## AuIn$_{8}$ (100) (I4/mmm, tetragonal), 19.6 Å film
HISS results
density of states within about 0.2 eV of the Fermi energy: 0.327 states/eV per atom